Compound	System	Method	Remark	Result
amorphous In-Ga-Zn oxide (In:Ga:Zn = 4:2:3)	Zn atom (bonded to 5 O; to 4 O without the defect; 3.79 Å from the defect) at an O vacancy holding one H (charge -1; as H on metal; the missing O was bonded to 1 In, 1 Ga and 1 Zn; nearest metals Zn at 1.8 Å, In at 1.8 Å, In at 2.8 Å, In at 2.9 Å and Ga at 3.1 Å)	r²SCAN	not checked against measurements; a learned potential made the glass; metals trap two of the electrons, and in HSE06 such forms are almost never as stable as charge +1; without the cell's charged background, about 0.2 eV higher per unit of positive charge; with the core hole its sign may differ	initial-state Zn 1s binding-energy shift (relative to its element's mean in the defect-free film) -0.14 eV; initial-state Zn 1s binding-energy shift (relative to the same atom without the defect) -0.45 eV
an isolated pair of neutral Kr and Cs atoms	lowest electronic state found, relative to the separate atoms	scalar-relativistic r2SCAN	not checked against measurements	interaction energy (3.5 Å apart) 0.088 eV; interaction energy (3.75 Å apart) 0.041 eV
SiMe3(NMe2) adsorbed on hydroxylated monoclinic HfO2(-111), with 2.3 terminal OH and 2.3 bridging OH per nm²	molecular adsorption, coverage 0.76 nm⁻²	r2SCAN+rVV10	-	net Bader charge on the adsorbate 0.07 e; vacuum level shift on adsorption -0.58 eV
a 5-atom Ta cluster on Ru(0001)	unreacted with the surface	GGA-PBEsol	the same calculation in r2SCAN+rVV10 missed its lab check	energy of the heaped or upright form less the flat-lying form 1.38 eV